Calculated properties

crystal	symmetry	system	functional	remark	result
Sc6Ge2PS3	P-1	O substituting for S (site 1 of 2), 1 in 9	r²SCAN	-	lattice constant a 3.752 Å; lattice parameter b 7.542 Å; cell parameter along the c axis 8.380 Å; doped-site bond distance d_avg, averaged over the 6 nearest neighbours 2.534 Å; change in average atomic volume -2.062 %
Au4 Mn3	#139	Ti_Mn (14-fold site), 1 in 15	PBEsol	not the ground state	lattice constant a 3.318 Å; cell parameter along the c axis 20.02 Å; doped-site bond distance d_avg, averaged over the 14 nearest neighbours 2.937 Å; change in average atomic volume 0.519 %